Calculated properties

Q: What does phonons alone in r2SCAN, at 300 K give for orthorhombic Sr-Ag compound SrAg2 [Imma]?
A: The mean free path of conduction electrons at 300 K with the r2SCAN meta-GGA is 19.2 nm.

Q: What does r2SCAN, from the optical spectrum give for cubic LiAuSb (lithium gold antimonide) [F-43m]?
A: The Drude plasma frequency is 6.33 eV.

Q: What does r2SCAN+rVV10 give for LiAgO [I4/mmm]?
A: The pressure derivative of the average refractive index (dn/dP) is 10.32 10⁻³ per GPa, the largest stress-optical coefficient is 18.7 per TPa, the maximum M_2 (longitudinal acoustic mode) is 9.95 10⁻¹⁵ s³/kg and the maximum Brillouin figure of merit n⁷p²/(ρv) is 493.4 10⁻⁹ m² s/kg.

Task: estimate the r2SCAN+rVV10 result for orthorhombic PdGeSe [Pca21].
Answer: crystal density 7.72 g/cc, energy relative to competing phases -32 meV per atom and cohesive energy 4.19 eV/atom